DFT results

r²SCAN+rVV10 run on In7Bi3 (Cmmm) finished: interband ε2 (0.5 eV) = 213, interband ε2 (0.75 eV) = 113, interband ε2 (1 eV) = 74, interband ε2 (1.25 eV) = 52, interband ε2 (1.5 eV) = 37, interband ε2 (2 eV) = 18